Calculations on O vacancy near the amorphous Al2O3/amorphous InGa3Zn2O8 interface (5.0 Å from interface 1 in a-InGa3Zn2O8, coordinated by 2 Ga and 2 Zn) with DFT (r2SCAN) (remark: one site in one model; includes a wider rearrangement of the stack; not converged with the cell's size; a lower structure may be missing; the same calculation in HSE06 missed its lab check) yield a defect effective U parameter centered on charge state +1 of -0.77 eV.

With DFT (r2SCAN), we obtain for O vacancy near the amorphous HfO2/amorphous Al2O3 interface (1.0 Å from interface 2 in a-Al2O3, coordinated by 2 Al and 1 Hf) (remark: one site in one model; not converged with the cell's size; a lower structure may be missing; the same calculation in HSE06 missed its lab check) a defect effective U parameter centered on charge state +1 of -0.70 eV.

Calculations on a-In-Ga-Zn-O (In:Ga:Zn = 5:1:3) containing an O_i defect (at a site where it rests at charge 0 as a peroxide ion, with O bonded to In at 2.17 Å, In at 2.21 Å, and O bonded to Zn at 2.00 Å, Zn at 2.07 Å, Zn at 2.19 Å) with DFT (r2SCAN) (remark: a learned potential made the glass; not checked against measurements, and a related check on crystals missed; a single hole may be bound too weakly; one site in one model) yield a correlation energy U of 0.19 eV.

With HSE06 (relaxed in HSE06), we obtain for low-density amorphous InGaZnO4 (4.75 g/cm³) with one O atom replaced by N (fourfold-coordinated O site, originally 1.88 Å from Ga, 2.01 Å from Zn, 2.26 and 2.45 Å from two In) (remark: a learned potential made the glass; not checked against measurements, and a related check on crystals missed; one site in one model) a correlation energy U of -0.71 eV.

Calculations on a Si dangling bond (backed by three O) near the interface of SiO2 on Si(001) under 1.5% biaxial compression (distance from interface 2 into the amorphous SiO2: 3.3 Å) with hybrid DFT (HSE06) (remark: one site in one model; this method missed its lab check) yield a defect effective U parameter centered on charge state 0 of 1.41 eV.

Calculations on molecular O2 at an interstitial site in a-Ga-Zn-O (Ga:Zn atomic ratio 1:1) (site adjoining a void, optimized at q = 0 to O2 of spin multiplicity 3, one O with a 2.46 Å bond to Zn, the other with no M–O bond) with DD-PBE0 (remark: a learned potential made the glass; not checked against measurements, and a related check on crystals missed; one site in one model) yield a correlation energy U of -0.24 eV.

With DD-PBE0, we obtain for a-In-Ga-Zn-O (In:Ga:Zn = 2:1:2) containing an O_i defect (at a site where it rests at charge 0 as a peroxide ion, with O bonded to Zn at 2.10 Å, In at 2.20 Å, In at 2.21 Å, and O bonded to In at 2.28 Å, In at 2.41 Å, In at 2.51 Å) (remark: a learned potential made the glass; not checked against measurements, and a related check on crystals missed; a single hole may be bound too weakly; one site in one model) a correlation energy U of -1.29 eV.

With DD-PBE0, we obtain for interstitial O in amorphous In-Ga-Zn oxide (In:Ga:Zn = 1:2:1) (at a site where it rests at charge 0 as a peroxide ion, with O bonded to Ga at 1.87 Å, Zn at 2.22 Å, and O bonded to Zn at 1.96 Å, In at 2.15 Å) (remark: a learned potential made the glass; not checked against measurements, and a related check on crystals missed; a single hole may be bound too weakly; one site in one model) a correlation energy U of -1.44 eV.